DFT results

| Compound | Symmetry | Theory | Result |
|---|---|---|---|
| Ca3Fe2Ge3O12 | Ia-3d | r2SCAN+U | maximum sphere-projected spin moment 4.06 μB; total energy of the lowest non-AM ordering minus that of the lowest AM ordering -0.4 meV per magnetic atom |
| FeP2TeO8 | #2 | r2SCAN+U | C24 -0.6 GPa; C25 -4.6 GPa; C26 4.2 GPa; C34 0.7 GPa; C35 -20.2 GPa; C36 3.7 GPa |